Relaxed structures from a DFT study of interstitial Ni in GaAlSb2 (P-4m2)

They can include metastable forms and reference structures, such as a clean host or a free molecule. Learned potentials proposed many of the starting structures, and made any amorphous part.

A periodic cell (Al12Ga12NiSb24, charge -2), relaxed in HSE06 with forces of up to 0.10 eV/Å left:
49
Lattice="-4.3383 -8.6766 -6.1288 4.3383 -8.6766 6.1288 -8.6766 4.3383 6.1288" pbc="T T T"
Al -2.276 -10.764 -3.202
Al -2.304 -6.595 -3.193
Al -6.602 -6.466 -3.079
Sb -2.208 -12.968 -1.638
Sb -6.544 -8.673 -1.577
Sb -2.206 -4.395 -1.629
Sb -2.18 -8.686 -1.501
Sb -6.541 -4.326 -1.508
Ga -0.104 -12.979 -0.053
Ga -0.091 -4.401 -0.06
Ga -4.378 -8.679 -0.017
Ga -0.038 -8.677 0.039
Ga -8.763 -4.31 -0.039
Ga -4.327 -4.331 -0.041
Ga -11.909 -4.347 0.821
Sb -0.165 -15.102 1.472
Sb -4.368 -10.859 1.487
Sb -0.016 -10.861 1.51
Sb -8.651 -6.54 1.519
Sb -4.359 -6.498 1.504
Sb 0.004 -6.499 1.525
Sb -0.138 -2.29 1.47
Sb -4.372 -2.15 1.476
Sb -8.683 -2.1 1.546
Ni -9.979 -4.338 2.092
Al -2.196 -10.858 3.042
Al -6.558 -10.836 2.984
Al -2.183 -6.514 3.038
Al -2.23 -2.201 3.045
Al -6.512 -2.149 3.048
Al 2.094 -10.772 3.14
Al 2.123 -6.601 3.147
Al -6.511 -6.519 3.069
Sb -6.535 -13 4.467
Sb -6.57 -8.703 4.576
Sb -2.184 -8.684 4.577
Sb -2.226 -4.357 4.598
Sb -6.559 -4.331 4.582
Sb -6.564 0.03 4.564
Sb 2.411 -8.693 4.735
Ga 0.095 -8.689 5.991
Ga -4.387 -8.669 6.075
Ga -4.394 -4.35 6.134
Ga -0.002 -4.357 6.079
Ga -4.394 0 6.077
Sb -4.444 -6.529 7.644
Sb -0.061 -6.548 7.587
Sb -4.426 -2.155 7.631
Al -2.228 -6.499 9.11

A periodic cell (Al12Ga12NiSb24, charge +4, net moment 4 μB), relaxed in HSE06 with forces of up to 0.11 eV/Å left:
49
Lattice="-4.3383 -8.6766 -6.1288 4.3383 -8.6766 6.1288 -8.6766 4.3383 6.1288" pbc="T T T"
Ni -4.438 -8.669 -3.15
Al -6.497 -6.509 -3.058
Sb -2.201 -13.024 -1.545
Sb -2.183 -8.684 -1.493
Sb -6.475 -4.34 -1.508
Sb -2.207 -4.337 -1.547
Sb -6.523 -8.658 -1.442
Ga -4.331 -13.027 0.011
Ga -8.65 -4.339 -0.016
Ga -4.324 -4.326 0.025
Ga -4.326 -8.682 0.084
Sb 0.006 -15.137 1.466
Sb -8.671 -6.481 1.542
Sb -0.01 -6.518 1.54
Sb -8.675 -2.18 1.529
Sb 0.005 -2.215 1.467
Sb -4.314 -2.144 1.539
Sb -4.334 -10.87 1.56
Sb -0.011 -10.84 1.553
Sb -4.335 -6.482 1.555
Al -10.854 -6.522 3.045
Al -6.499 -2.178 3.049
Al -6.51 -10.85 3.069
Al -2.168 -10.845 3.086
Al -6.504 -6.52 3.071
Al -2.166 -6.508 3.078
Al -10.843 -2.189 3.053
Al -2.15 -2.156 3.072
Sb -6.479 -13.013 4.608
Sb -6.488 -8.681 4.61
Sb -2.178 -8.668 4.621
Sb 2.153 -8.678 4.601
Sb -6.493 -4.334 4.589
Sb -2.15 -4.321 4.614
Sb -6.507 0.009 4.567
Ga -8.689 -8.576 6.038
Ga -8.691 -0.114 6.029
Ga -4.332 -8.688 6.142
Ga -0.007 -8.676 6.119
Ga -8.609 -4.357 6.142
Ga -4.33 -4.351 6.106
Ga -4.435 0.001 6.192
Sb -4.326 -6.503 7.65
Sb 0.019 -6.512 7.664
Sb -4.323 -2.19 7.651
Al -6.487 -6.509 9.171
Al -2.161 -6.495 9.173
Al -6.494 -2.185 9.17
Ga -4.331 -4.351 12.199

A periodic cell (Al12Ga12NiSb24, charge +3, net moment 1 μB), relaxed in HSE06 with forces of up to 0.12 eV/Å left:
49
Lattice="-4.3383 -8.6766 -6.1288 4.3383 -8.6766 6.1288 -8.6766 4.3383 6.1288" pbc="T T T"
Al -6.583 -6.508 -3.029
Sb -2.177 -13.016 -1.514
Sb -6.48 -8.688 -1.504
Sb -2.15 -8.681 -1.484
Sb -6.455 -4.339 -1.494
Sb -2.14 -4.336 -1.488
Ga -4.339 -13.004 -0.008
Ga -0.033 -12.976 0.01
Ga -8.645 -8.673 -0.011
Ga -4.32 -8.662 0.006
Ga -8.591 -4.333 0.035
Ga -4.297 -4.349 0.022
Ga -0.019 -0.039 0.005
Sb -4.29 -10.843 1.541
Sb -8.675 -6.521 1.541
Sb -4.317 -2.173 1.55
Sb 0.032 -10.838 1.572
Sb -4.316 -6.517 1.565
Sb 0.018 -6.507 1.556
Sb -8.645 -2.17 1.566
Sb 0.037 -2.182 1.567
Sb -0.008 -15.186 1.67
Al -6.474 -10.844 2.98
Al -6.51 -6.465 3.025
Al -2.141 -10.854 3.082
Al -10.814 -6.489 3.082
Al -2.145 -6.503 3.075
Al -10.788 -2.171 3.107
Al -6.47 -2.171 3.076
Al -2.15 -2.16 3.057
Sb -6.419 -13.049 4.628
Sb -2.128 -8.677 4.616
Sb 2.172 -8.668 4.614
Sb -6.433 -8.647 4.633
Sb -6.492 -4.345 4.634
Sb -2.151 -4.327 4.61
Sb -6.481 0.005 4.629
Ni -7.548 -10.851 5.413
Ga 0.02 -8.688 6.136
Ga -8.655 -4.335 6.131
Ga -4.31 -4.336 6.111
Ga -8.645 -0.004 6.123
Ga -4.257 -8.688 6.157
Sb -4.344 -6.495 7.661
Sb -0.013 -6.501 7.656
Sb -4.33 -2.172 7.658
Al -6.476 -6.521 9.211
Al -2.184 -6.547 9.15
Al -6.487 -2.163 9.185

A periodic cell (Al12Ga12NiSb24, charge +2), relaxed in HSE06:
49
Lattice="-4.3383 -8.6766 -6.1288 4.3383 -8.6766 6.1288 -8.6766 4.3383 6.1288" pbc="T T T"
Al -6.495 -6.51 -3.062
Sb -2.14 -12.997 -1.558
Sb -2.198 -8.684 -1.552
Sb -2.191 -4.341 -1.554
Sb -6.529 -8.684 -1.542
Sb -6.522 -4.338 -1.54
Ga -4.361 -8.675 -0.038
Ga -8.683 -4.352 -0.019
Ga -12.979 -4.335 -0.009
Ga -4.352 -4.346 -0.041
Sb -0.016 -15.187 1.512
Sb -4.347 -10.841 1.512
Sb -0.047 -10.84 1.48
Sb -8.702 -6.519 1.512
Sb -4.361 -6.511 1.503
Sb -0.036 -6.514 1.478
Sb -8.696 -2.178 1.5
Sb -4.345 -2.183 1.511
Sb -0.04 -2.185 1.486
Al -6.518 -10.858 3.038
Al -2.182 -10.861 3.041
Al 2.106 -10.889 2.987
Al -10.895 -6.471 2.988
Al -6.528 -6.508 3.03
Al -2.192 -6.508 3.019
Al -10.855 -2.175 3.033
Al -6.53 -2.164 3.019
Al -2.181 -2.156 3.039
Sb -6.504 -13.02 4.58
Sb -6.51 -8.68 4.561
Sb -2.211 -8.674 4.564
Sb 2.213 -8.708 4.567
Sb -6.535 -4.335 4.555
Sb -2.217 -4.342 4.561
Sb -6.527 -0.012 4.574
Ni 1.062 -6.518 5.351
Ga -8.643 -8.692 6.111
Ga -4.366 -8.692 6.099
Ga -0.065 -8.71 6.103
Ga -8.696 -4.34 6.072
Ga -4.382 -4.335 6.078
Ga -0.078 -4.314 6.107
Ga -8.695 -0.004 6.079
Ga -4.362 0.011 6.091
Sb -4.4 -6.504 7.606
Sb -4.322 -2.171 7.608
Sb -0.056 -6.512 7.749
Al -6.507 -2.174 9.059
Al -2.294 -6.514 9.191

A periodic cell (Al12Ga12NiSb24, charge +2), relaxed in DD-RSH-CAM:
49
Lattice="-4.3383 -8.6766 -6.1288 4.3383 -8.6766 6.1288 -8.6766 4.3383 6.1288" pbc="T T T"
Al -6.471 -6.516 -3.035
Sb -2.194 -8.698 -1.557
Sb -6.523 -4.336 -1.553
Sb -2.19 -4.325 -1.571
Sb -2.136 -12.982 -1.531
Sb -6.531 -8.699 -1.545
Ga -4.357 -8.689 -0.032
Ga -12.968 -4.348 0.016
Ga -8.685 -4.347 -0.015
Ga -4.351 -4.342 -0.04
Sb -0.001 -15.195 1.528
Sb -4.38 -10.85 1.533
Sb -0.058 -10.829 1.49
Sb -8.684 -6.518 1.503
Sb -4.362 -6.517 1.491
Sb -0.049 -6.516 1.468
Sb -8.7 -2.177 1.503
Sb -4.349 -2.187 1.523
Sb -0.029 -2.195 1.493
Al -2.201 -10.863 3.046
Al -10.874 -6.479 2.974
Al -6.519 -6.508 3.034
Al -2.204 -6.511 3.011
Al -10.848 -2.178 3.048
Al -6.538 -2.161 3.026
Al -2.176 -2.148 3.034
Al -6.549 -10.852 3.06
Sb -2.227 -8.677 4.541
Sb -6.53 -4.331 4.537
Sb -2.226 -4.339 4.529
Sb -6.503 -13.019 4.565
Sb -6.516 -8.673 4.558
Sb 2.21 -8.705 4.585
Sb -6.517 -0.008 4.556
Ni 1.046 -6.506 5.349
Ga -8.63 -8.693 6.146
Ga -4.37 -8.693 6.11
Ga -0.072 -8.742 6.08
Ga -8.687 -4.353 6.07
Ga -4.383 -4.331 6.08
Ga -0.084 -4.269 6.076
Ga -8.69 -0.002 6.074
Ga -4.367 0.01 6.101
Sb -4.379 -6.498 7.6
Sb -4.349 -2.173 7.629
Sb -0.01 -6.525 7.728
Al -6.558 -6.543 9.096
Al -6.541 -2.168 9.067
Al -2.271 -6.507 9.184

A periodic cell (Al12Ga12NiSb24, charge +2, net moment 2 μB), relaxed in DD-RSH-CAM:
49
Lattice="-4.3383 -8.6766 -6.1288 4.3383 -8.6766 6.1288 -8.6766 4.3383 6.1288" pbc="T T T"
Al -2.19 -6.513 -3.092
Al -6.49 -6.509 -3.047
Sb -2.14 -12.945 -1.597
Sb -6.523 -8.685 -1.553
Sb -2.194 -8.679 -1.565
Sb -2.193 -4.344 -1.569
Sb -6.527 -4.339 -1.547
Ga -4.415 -12.885 0.005
Ga -4.354 -8.665 -0.031
Ga -4.353 -4.362 -0.035
Ga -12.992 -4.339 -0.007
Ga -8.687 -4.349 -0.011
Sb -0.03 -15.187 1.502
Sb -0.062 -10.843 1.474
Sb -8.683 -6.517 1.505
Sb -4.349 -6.512 1.509
Sb -0.025 -6.516 1.484
Sb -8.709 -2.178 1.5
Sb -0.05 -2.185 1.475
Sb -4.347 -10.791 1.562
Sb -4.355 -2.239 1.56
Al -10.89 -6.431 2.947
Al -6.518 -6.505 3.036
Al -2.183 -6.511 3.027
Al -6.558 -2.17 3.036
Al -2.17 -10.861 3.064
Al -6.53 -10.849 3.064
Al -2.17 -2.16 3.054
Sb 2.203 -8.757 4.532
Sb -6.531 -4.337 4.546
Sb -2.199 -4.343 4.55
Sb -6.509 -13.015 4.572
Sb -6.513 -8.671 4.552
Sb -2.2 -8.675 4.558
Sb -6.524 -0.014 4.562
Ni 1.026 -6.514 5.344
Ga -0.074 -8.819 6.137
Ga -8.65 -8.685 6.116
Ga -4.366 -8.698 6.105
Ga -8.69 -4.344 6.077
Ga -4.374 -4.343 6.075
Ga -8.695 -0.006 6.08
Ga -4.359 0.021 6.088
Sb -4.39 -6.507 7.595
Sb -4.291 -2.171 7.586
Sb -0.065 -6.515 7.758
Al -6.469 -2.17 9.03
Al -6.572 -6.588 9.077
Al -2.321 -6.51 9.217

A periodic cell (Al12Ga12NiSb24, charge +1, net moment 1 μB), relaxed in DD-RSH-CAM:
49
Lattice="-4.3383 -8.6766 -6.1288 4.3383 -8.6766 6.1288 -8.6766 4.3383 6.1288" pbc="T T T"
Ni -3.238 -8.674 -3.85
Al -6.531 -6.495 -3.051
Al -2.166 -10.903 -3.032
Al -2.166 -6.452 -3.032
Sb -2.186 -13.044 -1.513
Sb -6.492 -8.674 -1.547
Sb -2.121 -8.681 -1.451
Sb -6.517 -4.33 -1.53
Sb -2.188 -4.315 -1.512
Ga -8.668 -8.683 0.007
Ga -4.353 -8.682 0.027
Ga -8.683 -4.342 0.005
Ga -4.359 -4.34 0.019
Sb -0.044 -15.099 1.495
Sb -4.338 -10.854 1.54
Sb 0.001 -10.852 1.538
Sb -8.685 -6.515 1.534
Sb -4.334 -6.507 1.53
Sb -0.001 -6.506 1.54
Sb -0.045 -2.258 1.499
Sb -8.687 -2.173 1.536
Sb -4.346 -2.17 1.526
Al -6.511 -10.856 3.063
Al -2.174 -10.843 3.069
Al -6.505 -6.506 3.05
Al -2.177 -6.513 3.071
Al -6.509 -2.175 3.053
Al -2.199 -2.178 3.08
Sb -6.514 -13.018 4.591
Sb -6.466 -8.674 4.557
Sb -2.172 -8.681 4.592
Sb 2.118 -8.679 4.565
Sb -6.463 -4.341 4.57
Sb -2.159 -4.347 4.59
Sb -6.467 -0.006 4.561
Ga -8.634 -8.597 6.044
Ga -8.637 -0.082 6.047
Ga -4.33 -8.679 6.137
Ga -0.02 -8.675 6.143
Ga 4.281 -8.679 6.063
Ga -4.318 -4.345 6.132
Ga -8.56 -4.338 6.164
Ga -0.015 -4.341 6.151
Sb -4.335 -6.511 7.655
Sb -0.009 -6.509 7.666
Sb -4.332 -2.176 7.653
Al -6.495 -6.516 9.183
Al -2.177 -6.502 9.191
Al -6.495 -2.166 9.181

A periodic cell (Al12Ga12NiSb24, net moment 2 μB), relaxed in DD-RSH-CAM with forces of up to 0.11 eV/Å left:
49
Lattice="-4.3383 -8.6766 -6.1288 4.3383 -8.6766 6.1288 -8.6766 4.3383 6.1288" pbc="T T T"
Ga -4.34 -8.684 -6.112
Al -6.52 -6.513 -3.091
Al -2.183 -10.879 -3.046
Al -2.191 -6.481 -3.039
Sb -6.521 -8.689 -1.579
Sb -6.491 -4.334 -1.588
Sb -2.189 -13.045 -1.533
Sb -2.256 -8.681 -1.456
Sb -2.183 -4.312 -1.531
Ga -8.651 -4.336 -0.058
Ga -0.011 -13.021 -0.004
Ga -0.022 -8.673 0.011
Ga -4.359 -4.33 -0.009
Ga -0.006 -4.337 -0.007
Ga -4.444 -8.689 0.078
Sb -0.003 -15.187 1.528
Sb -4.38 -10.89 1.541
Sb -0.012 -10.849 1.517
Sb -8.667 -6.605 1.472
Sb -4.371 -6.483 1.535
Sb -0.008 -6.494 1.519
Sb -4.35 -2.169 1.516
Sb -0.001 -2.187 1.528
Sb -8.674 -2.075 1.48
Ni -9.891 -4.346 2.181
Al -2.183 -10.835 3.032
Al -2.177 -6.499 3.034
Al -6.518 -2.169 3.04
Al -2.175 -2.185 3.042
Al -6.538 -10.864 3.062
Al 2.149 -10.835 3.058
Al -6.532 -6.497 3.058
Al 2.156 -6.52 3.055
Sb -2.155 -8.666 4.544
Sb -6.551 -0.004 4.543
Sb -6.525 -13.021 4.592
Sb -6.536 -8.674 4.557
Sb 2.172 -8.678 4.585
Sb -6.557 -4.33 4.567
Sb -2.204 -4.345 4.577
Ga -4.34 -8.589 6.047
Ga -4.37 -0.092 6.041
Ga -0.003 -8.675 6.117
Ga -0.035 -4.356 6.113
Ga -4.379 -4.342 6.108
Sb -4.363 -6.487 7.648
Sb -0.023 -6.51 7.649
Sb -4.36 -2.195 7.643
Al -2.187 -6.498 9.174

A periodic cell (Al12Ga12NiSb24, charge -1, net moment 1 μB), relaxed in DD-RSH-CAM with forces of up to 0.19 eV/Å left:
49
Lattice="-4.3383 -8.6766 -6.1288 4.3383 -8.6766 6.1288 -8.6766 4.3383 6.1288" pbc="T T T"
Al -2.264 -10.871 -3.11
Al -6.596 -6.488 -3.096
Al -2.282 -6.487 -3.109
Sb -2.206 -13.038 -1.579
Sb -6.561 -8.687 -1.592
Sb -6.462 -4.322 -1.588
Sb -2.185 -4.325 -1.573
Sb -2.267 -8.684 -1.466
Ga -8.65 -4.31 -0.129
Ga -0.071 -12.978 -0.028
Ga -4.458 -8.681 0.034
Ga -0.045 -8.67 0.006
Ga -0.058 -4.391 -0.023
Ga -4.324 -4.328 -0.022
Ga -11.985 -4.351 0.76
Sb -0.116 -15.096 1.514
Sb -4.384 -10.87 1.506
Sb -0.005 -10.833 1.51
Sb -8.686 -6.583 1.451
Sb -4.379 -6.492 1.521
Sb -0.006 -6.516 1.531
Sb -0.109 -2.293 1.53
Sb -8.707 -2.058 1.47
Sb -4.386 -2.147 1.48
Ni -9.938 -4.333 2.153
Al -6.562 -10.842 3
Al -2.191 -10.832 3.014
Al -6.552 -6.503 3.039
Al -2.192 -6.512 3.033
Al -6.545 -2.158 3.015
Al -2.247 -2.212 3.046
Al 2.104 -10.742 3.139
Al 2.122 -6.625 3.142
Sb -6.501 -13.012 4.475
Sb -6.575 -8.682 4.545
Sb -6.587 0.011 4.536
Sb -2.153 -8.677 4.557
Sb -2.235 -4.36 4.59
Sb -6.569 -4.327 4.553
Sb 2.436 -8.688 4.75
Ga 0.108 -8.685 5.996
Ga -4.374 -8.594 6.022
Ga -4.413 -0.077 6.033
Ga -4.397 -4.353 6.125
Ga -0.031 -4.363 6.095
Sb -0.063 -6.551 7.599
Sb -4.422 -2.175 7.642
Sb -4.44 -6.515 7.652
Al -2.224 -6.508 9.114

A periodic cell (Al12Ga12NiSb24, charge -2), relaxed in DD-RSH-CAM with forces of up to 0.22 eV/Å left:
49
Lattice="-4.3383 -8.6766 -6.1288 4.3383 -8.6766 6.1288 -8.6766 4.3383 6.1288" pbc="T T T"
Al -2.278 -10.764 -3.203
Al -2.308 -6.595 -3.195
Al -6.605 -6.465 -3.079
Sb -2.212 -12.973 -1.65
Sb -6.54 -8.674 -1.584
Sb -2.209 -4.39 -1.64
Sb -2.194 -8.685 -1.508
Sb -6.542 -4.325 -1.515
Ga -0.107 -12.98 -0.058
Ga -0.092 -4.401 -0.065
Ga -4.38 -8.679 -0.009
Ga -0.04 -8.677 0.035
Ga -8.766 -4.309 -0.04
Ga -4.328 -4.329 -0.041
Ga -11.898 -4.348 0.826
Sb -0.172 -15.108 1.471
Sb -4.37 -10.862 1.495
Sb -0.013 -10.863 1.514
Sb -8.657 -6.539 1.516
Sb -4.362 -6.495 1.513
Sb 0.007 -6.497 1.531
Sb -0.145 -2.288 1.472
Sb -8.689 -2.098 1.544
Sb -4.375 -2.146 1.478
Ni -9.965 -4.337 2.105
Al -2.194 -10.858 3.04
Al -6.561 -10.837 2.982
Al -2.183 -6.513 3.037
Al -2.236 -2.201 3.046
Al -6.516 -2.15 3.046
Al -6.517 -6.517 3.068
Al 2.092 -10.758 3.151
Al 2.123 -6.615 3.158
Sb -6.544 -13 4.458
Sb -6.569 -8.703 4.57
Sb -2.175 -8.684 4.571
Sb -2.225 -4.357 4.594
Sb -6.556 -4.331 4.578
Sb -6.563 0.032 4.556
Sb 2.459 -8.693 4.759
Ga 0.113 -8.689 5.983
Ga -4.382 -8.664 6.073
Ga -4.392 -4.351 6.138
Ga 0 -4.36 6.081
Ga -4.39 -0.004 6.075
Sb -0.062 -6.554 7.591
Sb -4.433 -2.157 7.64
Sb -4.452 -6.529 7.654
Al -2.231 -6.498 9.106

A periodic cell (Al12Ga12NiSb24, charge -2, net moment 2 μB), relaxed in DD-RSH-CAM with forces of up to 0.11 eV/Å left:
49
Lattice="-4.3383 -8.6766 -6.1288 4.3383 -8.6766 6.1288 -8.6766 4.3383 6.1288" pbc="T T T"
Al -2.264 -10.86 -3.117
Al -6.581 -6.494 -3.11
Al -2.285 -6.511 -3.106
Sb -2.189 -13.024 -1.587
Sb -6.535 -8.692 -1.612
Sb -6.474 -4.327 -1.595
Sb -2.16 -4.341 -1.589
Sb -2.3 -8.691 -1.467
Ga -8.667 -4.308 -0.128
Ga -0.041 -12.969 -0.032
Ga -0.105 -8.665 0.018
Ga -4.313 -4.334 -0.042
Ga -4.468 -8.695 0.068
Ga -11.89 -4.364 0.889
Sb -8.691 -6.576 1.443
Sb -0.102 -15.105 1.498
Sb -4.414 -10.891 1.535
Sb -0.017 -10.829 1.519
Sb -4.398 -6.485 1.526
Sb -0.018 -6.511 1.539
Sb -0.099 -2.304 1.516
Sb -8.718 -2.067 1.464
Sb -4.387 -2.148 1.466
Ni -9.802 -4.339 2.266
Al -6.591 -10.859 3.034
Al -2.201 -10.837 3.011
Al -6.58 -6.5 3.031
Al -2.204 -6.495 3.023
Al -6.56 -2.151 2.988
Al -2.238 -2.211 3.03
Al 2.109 -10.744 3.132
Al 2.123 -6.619 3.133
Sb -6.556 -13.023 4.524
Sb -6.549 -8.674 4.54
Sb -2.148 -8.668 4.525
Sb -6.649 -4.317 4.523
Sb -6.55 0.008 4.511
Sb -2.266 -4.351 4.59
Sb 2.439 -8.683 4.75
Ga 0.103 -8.68 5.988
Ga -4.341 -8.599 6.03
Ga -4.376 -0.066 6.027
Ga -0.034 -4.359 6.082
Ga -4.471 -4.342 6.102
Ga -8.692 -0.066 6.084
Sb -4.44 -6.501 7.633
Sb -0.066 -6.545 7.598
Sb -4.426 -2.173 7.626
Al -2.232 -6.497 9.119

A periodic cell (Al12Ga12NiSb24, charge +4, net moment 4 μB), relaxed in DD-RSH-CAM with forces of up to 0.20 eV/Å left:
49
Lattice="-4.3383 -8.6766 -6.1288 4.3383 -8.6766 6.1288 -8.6766 4.3383 6.1288" pbc="T T T"
Ni -4.415 -8.662 -3.136
Al -6.511 -6.49 -3.05
Sb -2.217 -13.033 -1.556
Sb -2.211 -4.335 -1.555
Sb -2.129 -8.692 -1.485
Sb -6.471 -4.329 -1.512
Sb -6.571 -8.666 -1.435
Ga -8.655 -4.337 -0.021
Ga -4.334 -4.321 0.029
Ga -4.325 -8.682 0.083
Sb 0.006 -15.093 1.453
Sb -8.667 -6.473 1.548
Sb 0 -2.256 1.456
Sb -8.662 -2.185 1.526
Sb -4.314 -2.144 1.544
Sb -4.331 -10.874 1.561
Sb -0.003 -10.846 1.567
Sb -4.335 -6.488 1.554
Sb -0.014 -6.52 1.557
Al -10.847 -6.534 3.045
Al -6.503 -2.174 3.047
Al -6.513 -10.851 3.065
Al -2.178 -10.836 3.086
Al -6.51 -6.522 3.069
Al -2.184 -6.508 3.082
Al -10.832 -2.171 3.051
Al -2.173 -2.174 3.085
Sb -6.472 -13.014 4.599
Sb -6.475 -8.689 4.594
Sb -2.167 -8.671 4.618
Sb 2.162 -8.684 4.595
Sb -6.48 -4.341 4.57
Sb -2.152 -4.341 4.615
Sb -6.497 0.012 4.552
Ga -8.696 -8.535 6.003
Ga -8.691 -0.144 6.005
Ga -4.337 -8.681 6.139
Ga -0.005 -8.671 6.118
Ga -0.007 -4.351 6.145
Ga -4.338 -4.35 6.108
Ga -8.571 -4.349 6.174
Ga -4.476 0 6.228
Sb -4.314 -6.507 7.653
Sb 0.025 -6.52 7.669
Sb -4.325 -2.204 7.668
Al -6.483 -6.5 9.172
Al -2.158 -6.483 9.17
Al -6.502 -2.188 9.173
Ga -4.328 -4.339 12.193

A periodic cell (Al12Ga12NiSb24, charge +3, net moment 1 μB), relaxed in DD-RSH-CAM:
49
Lattice="-4.3383 -8.6766 -6.1288 4.3383 -8.6766 6.1288 -8.6766 4.3383 6.1288" pbc="T T T"
Al -6.585 -6.507 -3.024
Sb -2.156 -13.016 -1.51
Sb -6.481 -8.688 -1.508
Sb -2.149 -8.683 -1.492
Sb -6.465 -4.337 -1.499
Sb -2.141 -4.334 -1.499
Ga -4.329 -13.006 -0.009
Ga -0.008 -12.935 0.03
Ga -8.644 -8.68 -0.001
Ga -4.319 -8.662 0.005
Ga -8.616 -4.339 0.021
Ga -4.298 -4.346 0.015
Ga 0.006 -0.081 0.02
Sb -4.284 -10.843 1.545
Sb -8.679 -6.517 1.544
Sb 0.03 -10.814 1.603
Sb -4.309 -6.511 1.563
Sb 0.022 -6.506 1.567
Sb -8.666 -2.169 1.561
Sb -4.319 -2.173 1.552
Sb 0.032 -2.206 1.595
Sb -0.018 -15.19 1.664
Al -6.444 -10.84 3.013
Al -6.506 -6.441 3.007
Al -2.148 -10.849 3.091
Al -10.81 -6.498 3.089
Al -2.145 -6.503 3.076
Al -10.804 -2.171 3.105
Al -6.48 -2.172 3.066
Al -2.16 -2.163 3.065
Sb -6.434 -13.093 4.593
Sb -2.132 -8.672 4.613
Sb 2.192 -8.672 4.614
Sb -6.448 -8.6 4.604
Sb -6.487 -4.333 4.63
Sb -2.148 -4.33 4.608
Sb -6.478 -0.006 4.621
Ni -7.583 -10.851 5.385
Ga -4.278 -8.68 6.144
Ga 0.029 -8.689 6.129
Ga -8.654 -4.333 6.132
Ga -4.305 -4.333 6.122
Ga -8.644 -0.008 6.122
Sb -4.347 -6.5 7.665
Sb -0.004 -6.506 7.655
Sb -4.313 -2.172 7.69
Al -2.179 -6.572 9.129
Al -6.47 -6.515 9.216
Al -6.484 -2.164 9.191

A periodic cell (Al12Ga12NiSb24, charge +2, net moment 2 μB), relaxed in DD-RSH-CAM:
49
Lattice="-4.3383 -8.6766 -6.1288 4.3383 -8.6766 6.1288 -8.6766 4.3383 6.1288" pbc="T T T"
Al -6.509 -6.509 -3.065
Sb -2.153 -12.954 -1.585
Sb -6.529 -8.684 -1.551
Sb -2.193 -8.674 -1.555
Sb -6.524 -4.336 -1.551
Sb -2.187 -4.35 -1.559
Ga -4.393 -12.95 -0.005
Ga -4.36 -8.672 -0.038
Ga -4.353 -4.351 -0.043
Ga -8.684 -4.35 -0.024
Sb -0.033 -15.186 1.507
Sb -4.349 -10.819 1.542
Sb -0.051 -10.844 1.483
Sb -8.695 -6.515 1.511
Sb -4.359 -6.511 1.513
Sb -0.018 -6.515 1.508
Sb -8.7 -2.177 1.502
Sb -4.35 -2.207 1.538
Sb -0.044 -2.181 1.49
Al -6.525 -10.854 3.045
Al -2.176 -10.856 3.046
Al -6.529 -6.507 3.034
Al -2.191 -6.508 3.022
Al -10.891 -6.447 2.97
Al -10.864 -2.175 3.025
Al -6.541 -2.168 3.025
Al -2.177 -2.163 3.047
Sb 2.2 -8.748 4.534
Sb -6.512 -13.017 4.575
Sb -6.514 -8.678 4.557
Sb -2.191 -8.677 4.562
Sb -6.532 -4.335 4.553
Sb -2.198 -4.343 4.563
Sb -6.528 -0.014 4.569
Ni 1.02 -6.518 5.323
Ga -0.042 -8.752 6.116
Ga -8.662 -8.685 6.1
Ga -4.357 -8.694 6.092
Ga -8.69 -4.337 6.082
Ga -4.372 -4.338 6.078
Ga -8.691 -0.01 6.09
Ga -4.361 0.012 6.09
Sb -4.39 -6.511 7.606
Sb -4.318 -2.171 7.61
Sb -0.067 -6.515 7.744
Al -6.566 -6.576 9.094
Al -6.478 -2.169 9.09
Al -2.296 -6.513 9.198
Ga -4.325 -4.34 12.238

A periodic cell (Al12Ga12NiSb24), relaxed in HSE06:
49
Lattice="-4.3383 -8.6766 -6.1288 4.3383 -8.6766 6.1288 -8.6766 4.3383 6.1288" pbc="T T T"
Ni -3.19 -8.664 -3.917
Al -6.517 -6.491 -3.062
Sb -2.157 -12.98 -1.558
Sb -6.485 -8.67 -1.552
Sb -2.15 -4.362 -1.555
Sb -2.18 -8.679 -1.498
Sb -6.503 -4.328 -1.534
Ga -4.322 -13.008 -0.018
Ga -8.646 -8.68 -0.012
Ga -4.344 -8.675 0.012
Ga -12.974 -4.337 0.003
Ga -8.666 -4.337 0
Ga -4.316 -4.339 -0.023
Sb -0.032 -15.129 1.517
Sb -4.314 -10.852 1.521
Sb 0.025 -10.832 1.512
Sb -8.648 -6.516 1.512
Sb -4.319 -6.499 1.517
Sb 0.034 -6.507 1.513
Sb -8.663 -2.165 1.516
Sb -4.317 -2.175 1.506
Sb -0.025 -2.217 1.529
Al -6.489 -10.857 3.048
Al -10.829 -6.471 3.028
Al -2.142 -6.501 3.042
Al -10.844 -2.197 3.033
Al -6.489 -2.167 3.038
Al -2.144 -10.845 3.052
Al -6.485 -6.506 3.051
Al -2.174 -2.177 3.075
Sb -6.484 -13.019 4.579
Sb -6.469 -8.682 4.572
Sb -2.13 -8.667 4.572
Sb 2.207 -8.677 4.603
Sb -2.163 -4.352 4.594
Sb -6.471 -4.331 4.573
Sb -6.469 -0.002 4.57
Ga -4.3 -8.681 6.11
Ga 0.031 -8.675 6.12
Ga -8.644 -8.641 6.076
Ga -8.624 -4.331 6.104
Ga -4.325 -4.335 6.135
Ga -8.639 -0.021 6.079
Sb -4.332 -6.518 7.641
Sb 0.007 -6.499 7.635
Sb -4.334 -2.162 7.653
Al -6.49 -6.514 9.197
Al -2.159 -6.503 9.174
Al -6.49 -2.156 9.204
